Computed values

When the reaction Al(acac)(CH3)* → Al(acac)* + CH3* on Al/Ru-terminated RuAl(110) (acac: acetylacetonate) is calculated with r2SCAN+rVV10//rev-vdW-DF2 (remark: this method puts whole depositions too far uphill; the slab's lower magnetic state isn't used), the energy of reaction with all species adsorbed separately is 0.49 eV.

We ran HSE06-D3(BJ)//r2SCAN+rVV10 on the reaction O-H* + O-SiH3* → (O)2SiH2* + H2 (later ligand exchange; following O-H* + SiH3(NiPr2) → O-SiH3* + HNiPr2; the grafted Si is bonded to one O of the surface) on SiO₂(101) (α-cristobalite, 4.9 single silanols/nm²) (periodic cell with a 1.63 nm² cross section) (remark: not checked against measurements) and found that its reaction energy ΔE with the products at infinite separation is -0.52 eV, its energy of reaction to the adsorbed products, without desorption is -0.60 eV and its desorption energy of the gaseous byproduct is 0.07 eV.

When the reaction AlH(Cp)* → AlH* + (Cp)* on Al/Cu-terminated θ-CuAl2(101) is calculated with RPBE//rev-vdW-DF2 (remark: this method puts whole depositions too far uphill), the energy of reaction with all species adsorbed separately is 0.50 eV.

When the reaction Hf-O + HBr → Hf-Br + H-O of one molecule with one Hf-O bond in non-crystalline HfSiO₄ (one typical bond, r = 2.17 Å, θ(Hf–O–Hf) = 104°/121° to it, nearest neighbors of attacked Hf: 6 O, of leaving O: 3 Hf) is calculated with r2SCAN on r2SCAN+rVV10 geometries (remark: the same calculation in r2SCAN+rVV10 missed its lab check on reaction energies; a learned potential made the glass; other bonds change too; the search is unsure in glasses with a metal; the molecule falls apart with no barrier), the reaction energy relative to the gas-phase molecule and the pristine glass (negative = exothermic) is 0.94 eV.

We ran optB88-vdW//rev-vdW-DF2 on the reaction Mo(cyclo[C(CH2)CHCHCHCHCH])(PhMe)* → Mo(PhMe)* + cyclo[C(CH2)CHCHCHCHCH]* on Mo(110) precovered with 9.1 O per nm² (simulation cell of 1.75 nm² in the surface plane) (remark: this method puts whole depositions too far uphill) and found that its energy of reaction with all species adsorbed separately is -0.87 eV.

We ran HSE06-D3(BJ)//r2SCAN+rVV10 with a ωB97M-V cluster correction on the reaction F* + H* → HF(g) (recombinative desorption) at facing atoms of two dimer rows (Ge-F and Sn-H) on otherwise H-covered Ge(001)-2×1 (2.56 nm² cell) (remark: not checked against measurements; a state with two lone dangling bonds may have a lower, spin-polarized form) and found that its pre-desorption reaction energy (to adsorbed products) is 1.48 eV.

We ran rev-vdW-DF2 on Ir(cyclohexa-1,3-diene)_ads → Ir(cyclo[CH₂CHCHCHCHCH])_ads + H_ads on the (100) facet of iridium (chd: 1,3-cyclohexadiene) (remark: this method puts whole depositions too far uphill) and found that its energy of reaction with all species adsorbed separately is -0.42 eV.

When the reaction Zr(CH3O)(MeCp)2* → Zr(CH3O)(MeCp)* + (MeCp)* on Al-terminated D023-ZrAl3(110) is calculated with RPBE//rev-vdW-DF2 (remark: this method puts whole depositions too far uphill), the energy of reaction with all species adsorbed separately is -0.29 eV.

When the etch step (*Ge)Ge(OH)3 + HF(g) → *GeH + GeF(OH)3(g) (HF breaking the last Ge-Ge back bond; once the site has reacted with 2 H2O) on Ge(111), with one H on each top Ge atom (1.25 nm² cell) is calculated with rev-vdW-DF2//r2SCAN+rVV10 (remark: not checked against measurements; may include the relief of strain in an etched pit), the E(separated products) − E(separated reactants) is -0.12 eV, the adsorbed product complex energy with respect to the isolated reactants is -0.56 eV and the desorption energy E_des of the volatile product is 0.43 eV.

When the etch step (*Si)2(*SiH)SiBr + Br2(g) → (*Si)2SiBr2 + *SiHBr (Br2 breaking the Si-Si dimer bond) on hydrogen-passivated Si(100)-2×1 surface with one hydrogen atom on each dimer atom (periodic slab with a lateral area of 1.18 nm²) is calculated with r2SCAN+rVV10 (remark: not checked against measurements; the molecule's second half may instead land elsewhere or escape), the energy of reaction (infinitely separated reactants to product) is -2.39 eV.

When CHCHCCCHCHCC* → CCHCCCHCHCC* + H* on Rh(100) is calculated with RPBE//rev-vdW-DF2 (remark: not checked against measurements), the energy of reaction with all species adsorbed separately is 0.15 eV.

We ran RPBE//rev-vdW-DF2 on SiH₃CH₃(ads) → CH₃(ads) + SiH₃(ads) on NiSi₂(111) (Si termination, Ni precoverage 15.6 nm⁻²) (simulation cell of 1.15 nm² in the surface plane) (remark: not checked against measurements) and found that its energy of reaction with all species adsorbed separately is 0.38 eV.